Within DFT-PBEsol, ordered In0.25Al0.75P0.75As0.25 in Pmm2 (biaxial ε∥ = -0.75%, (001) plane) is found to have a static dielectric constant κ of 11.5.
Cs2Na3LiF6 in C2 was studied in DFT-r2SCAN, where its static dielectric constant κ equals 8.7.